Computed values

Crystal & Space group & Functional & Result \\
\hline
C10H10Cl10Cu3N2 & P-1 & r2SCAN+rVV10 shifted to the HSE06 gap & refractive index at 589 nm (at 34° from a) 1.62; refractive index at 589 nm (at 34° from b) 1.91; refractive index at 589 nm (at 29° from c) 2.09 \\
Ba3InP3 & Cmce & r2SCAN+rVV10 & electron density of states mass 0.65 m_e; effective density of conduction states at 300 K 1.3e+19 per cm³; distance to the next conduction band 0.43 eV; hole mass 1.1 m_e; hole density of states mass 2.4 m_e; effective density of valence states at 300 K 9.2e+19 per cm³ \\
Na2AlVF7 & Imma, #74 & r2SCAN+U & electron density of states mass 0.60 m_e; effective density of conduction states at 300 K 1.2e+19 per cm³; distance to the next conduction band of its spin 1.62 eV; distance to the next valence band of its spin 0.00 eV \\
LiTl2NbS4 & Fddd, #70 & r2SCAN+rVV10 & mean Bader basin volume (Li) 3.6 Å³; mean Bader basin volume (Tl) 31.7 Å³; mean Bader basin volume (Nb) 13.8 Å³; mean Bader basin volume (S) 32.8 Å³ \\
Nb2V3Ge & R-3m, #166 & r²SCAN & width of hyperbolic range 0.00 eV; mean interband ε2 from 800 to 2500 nm 50 \\
Rb2CrBr4Cl2 & Cmme, #67 & r2SCAN+U+rVV10 & mean Bader basin volume (Rb) 27.0 Å³; mean Bader basin volume (Cr) 9.5 Å³; mean Bader basin volume (Br) 33.4 Å³; mean Bader basin volume (Cl) 30.5 Å³ \\
SrS2 & I4/mcm, #140 & r²SCAN & energy of formation -1.62 eV/atom \\
NbIr5Ga4 & P4/mmm, #123 & r²SCAN & states at Fermi level with spin-orbit coupling 0.24 per eV per atom \\
Gd4GeI6 & C2/c, #15 & r2SCAN+rVV10 & largest spin moment within a sphere 7.15 μB; mean spin splitting in the top 1 eV of filled states 0.003 eV; mean spin splitting in the bottom 1 eV of empty states 0.003 eV; best other order less best altermagnet 1.4 meV per magnetic atom \\
HfTi2Si2 & P4/mbm, #127 & r²SCAN & absorption of a small sphere in water (400 to 700 nm) 14 μm²/μm³; absorption of a small sphere in water (700 to 1350 nm) 5.9 μm²/μm³ \\
SrCaLaBiO6 & Pc, #7 & r2SCAN shifted to the HSE06 gap & refractive index at 589 nm (at 47° from c) 2.03; refractive index at 589 nm (along b) 2.05; refractive index at 589 nm (at 13° from a) 2.06 \\
CrHP2O7·7H2O & P-1 & HSE & calculated least direct gap 5.73 eV \\
FeCoGa2 & P4/mmm, #123 & r²SCAN & unscreened plasma energy of free electrons 3.16 eV; lowest plasmon 18.99 eV; plasmonic quality −ε1/ε2 at 633 nm 0.05; sunlight absorbed by an opaque piece 47 %; daylight through a 10 nm film 35 %; width of hyperbolic range 0.00 eV \\
TlPb2Br5 & I4/mcm, #140 & r2SCAN+rVV10 & electrons per atom (filled shells, Br 4p) 5.4; band centre from the valence band top (filled shells, Br 4p) -1.48 eV \\
CaLa3Ni8 & R3m, #160 & r²SCAN & reflectance (450 nm) 56 %; reflectance (550 nm) 52 %; reflectance (633 nm) 54 %; reflectance (650 nm) 55 % \\
V2NiGe & P4/mmm, #123 & r²SCAN & mean Bader charge (V) 0.74 e; mean Bader charge (Ni) -0.73 e; mean Bader charge (Ge) -0.75 e \\